Within PET-OMat-S (machine-learned potential), rubidium niobium nitride (RbNbN2) (R-3m) is found to have a B_0 of 118 GPa.
K2TaNbO6 (P4/mmm) was studied in PBEsol, where its B_0 equals 197 GPa.
Within vdW-DF-cx, 1T-SnSe2 (P-3m1) is found to have a B_0 of 36 GPa.
Pt was studied in r2SCAN, where its B_0 equals 265 GPa. As measured, it has a bulk modulus of 278.3 GPa (298 K, isothermal).
Within PBEsol+U, TiSiO4 (F-43m) is found to have a B_0 of 116 GPa.
HfSnSi2O8 (I-4m2) was studied in SevenNet-0 (machine-learned potential), where its B_0 equals 202 GPa.
niobium tungsten oxide (Nb3WO8) (P2/m) was studied in PET-MAD-S 1.6 (machine-learned potential), where its B_0 equals 222 GPa.
Within EAM (force field), the Zr-Ta compound ZrTa (Cmmm) is found to have a B_0 of 148 GPa.
cristobalite-type AlPO4 (I-4) was studied in r2SCAN, where its B_0 equals 21 GPa. When AlPO4 (α-quartz type, P3121) is measured, the bulk modulus is 29.3 GPa (298 K, adiabatic, Hill average from single-crystal constants, ultrasonic pulse).
SnSiGe2 (P-4m2) was studied in PBEsol, where its B_0 equals 64 GPa.
Within vdW-DF-cx, Te (Pm-3m) is found to have a B_0 of 59 GPa. Experimentally, Te (P3121) has a bulk modulus of 23 GPa (298 K).
Within PBE, indium gallium antimonide (In2GaSb3) (P3m1) is found to have a B_0 of 38 GPa.
SiGe (P3m1) was studied in PBE, where its B_0 equals 74 GPa.
aluminum indium nitride (Al4InN5) (R-3m) was studied in MACE-MPA-0 (machine-learned potential), where its B_0 equals 225 GPa.
HgZnSeTe (P3m1) was studied in Stillinger-Weber (force field), where its B_0 equals 55 GPa.
fcc Ir (Fm-3m) was studied in PBE, where its B_0 equals 349 GPa. When it is measured, the bulk modulus is 355 GPa (fcc, 300 K).